With the learned potential PET-OMATPES, at its own relaxed structure and not DFT's, we obtain for Ni6Al2Si (P-62m) a volume in a learned potential, at its own relaxed structure of 11.13 Å³ per atom, a formation energy in a learned potential, at its own relaxed structures of -0.460 eV per atom and an energy above rivals in a learned potential, at its own relaxed structures of 60 meV per atom.